Formula; Symmetry; Case; Theory; Remark; Result; experimental value
NbSe2; P-6m2, hexagonal; -; r2SCAN+rVV10; -; "calculated monolayer bandgap Eg 0.08 eV; calculated smallest monolayer direct gap within a single spin channel 1.24 eV"; -
BaGeS3; P21/c; -; r2SCAN+rVV10; -; "Ge–S nearest-neighbor distance 2.17 angstrom; Ba–S nearest-neighbor distance 3.11 angstrom"; -
beta′-TaRu(001) slab; -; half a layer of Ru termination above Ta; r2SCAN; -; average surface stress (fxx + fyy)/2 (positive in tension) 2.5 N/m; -
RbZnBe3F9; P-6c2, hexagonal; O_{F} center, Wyckoff site 6k, x = 0.42, y = 0.28, z = 0.25; r2SCAN with HSE06 band edges; -; "zero-phonon line for electron capture in charge state 0 4.44 eV; relaxation energy for electron capture in charge state 0 1.85 eV; average phonon energy ⟨ħω⟩ for electron trapping at a defect of charge 0 88 meV; lower bound on the Huang–Rhys factor S for electron capture in charge state 0 20.9; classical nonradiative multiphonon (NMP) barrier for electron capture in charge state 0 0.90 eV; PL peak position for radiative electron capture by the 0 charge state 2.59 eV"; -
HfAg; P4/nmm; (001) surface, ending in Ag over Hf; r2SCAN; -; work function 4.16 eV; -
AgBi2Se3Cl; P21/m; O on Cl's site; HSE06; -; "trap level Et − Ev (0/-) 0.00 eV; trap depth Ec − Et (0/-) 1.10 eV"; -
R-Nb2O5(100) slab; -; O termination above NbO, from the bulk band edges; HSE06; -; EA 4.25 eV; Nb2O5 (phase not stated): electron affinity = 4.25 eV (from conduction band minimum versus vacuum)
monoclinic HfO2; P21/c, monoclinic; Sn_{Hf}–Ba_{Hf} complex; PBE0; "the host may rearrange around Ba_Hf–Sn_Hf(0); the host may rearrange around Ba_Hf(0)"; association energy ((Ba_{Hf}–Sn_{Hf})^0 formed from Ba_{Hf}^0 + Sn_{Hf}^0, > 0 is attractive) 0.63 eV; -
CaTa2O6; Pnma; (010) surface, ending in half a plane of CaO2 over O; r2SCAN; -; "occupied surface-state energy relative to the VBM 0.33 eV; average surface stress (fxx + fyy)/2 (positive in tension) 0.8 N/m"; -
Ba3Al3As5; R-3c, rhombohedral; C_{As} center, 36f site at (0.06, 0.2, 0.31), most favorable growth conditions for the defect; r2SCAN+rVV10 with HSE06 band edges; further charges may be stable; "defect formation energy ΔHD,q (q = 0, EF = EV) 2.31 eV; defect formation energy ΔHD,q (q = -1, EF = EV) 2.64 eV"; -
Bi2WO6; C2/m; (001) surface, ending in Bi over O, from the bulk band edges; HSE06; -; EA 2.89 eV; -
2H-BaNiO3; -; O_{i} center, growth conditions most conducive to defect formation; r2SCAN with HSE06 band edges; further charges may be stable; midgap formation energy 2.49 eV; -